orthorhombic Sb$_2$S$_3$, Nb atom occupying a Sb lattice site, 4c Wyckoff site, 5 S neighbors, mean distance 2.70 Å by hybrid DFT (HSE06) => distance from the Nb atom to its nearest neighbour, S (charge -2) 2.40 Å, displacement of the Nb atom from the lattice site (charge -2) 0.20 Å, distance from the Nb atom to its nearest neighbour, S (charge -4) 2.43 Å, displacement of the Nb atom from the lattice site (charge -4) 0.29 Å
polar orthorhombic (Pca21) Hf$_{0.75}$Zr$_{0.25}$O$_2$ with Mg on 6.25% of the cation sites and compensating vacancies on 3.12% of the O sites, zero stress, single Hf$_{23}$Zr$_7$Mg$_2$O$_{62}$ SQS, lowest-energy unconstrained switching path found, 32 f.u. reversed by r²SCAN+rVV10 (remark: not checked against measurements) => switching barrier 33.6 meV per formula unit
rhombohedral LaAlO3 (R-3c), Mg on Al's site next to Sr on La's site, charge 0, atom: O with 1 O at 1.54 Å, 1 Al at 1.89 Å, 1 Mg at 2.19 Å, 3 La at 2.57 to 3.06 Å and 1 Sr at 2.85 Å, 2.2 Å from the defect by r²SCAN ΔSCF (remark: such values missed their lab check) => initial-state part of the O 1s shift (relative to the perfect crystal) 3.20 eV
α-Al$_2$O$_3$ (R$\bar{3}$c), complex of an O vacancy defect and a C atom occupying an O lattice site, total spin moment of 1 μB in the +3 charge state and 0 μB in the +2 charge state by hybrid DFT (HSE06) (remark: it has rearranged away from the named sites; one charge is never the lowest (negative U); such values missed their lab check) => relaxation energy (charge +3, from the geometry of charge +2) 1.53 eV, Huang Rhys factor (charge +3, from the geometry of charge +2) 22, effective phonon energy (charge +3, along the +3/+2 configuration coordinate) 61 meV, relaxation energy (charge +2, from the geometry of charge +3) 1.59 eV, Huang Rhys factor (charge +2, from the geometry of charge +3) 23, effective phonon energy (charge +2, along the +3/+2 configuration coordinate) 61 meV